Task: estimate the r2SCAN+SOC result for the orthorhombic Pt$_{2}$GeSn(100) surface [Pmmn] (4.0 Å thick film).
Answer: work function 4.80 eV

Task: estimate the PBEsol result for HfZrSi2O8 [I-4].
Answer: static permittivity 15.2

Task: estimate the vdW-DF2 result for rhombohedral Ba$_{3}$Sr$_{3}$SnGeO$_{2}$ [R$\bar{3}$m].
Answer: theoretical band gap 0.00 eV

Task: estimate the HSE06 result for monoclinic Tl$_{2}$CO$_{3}$ [C2/m].
Answer: theoretical smallest direct gap 4.456 eV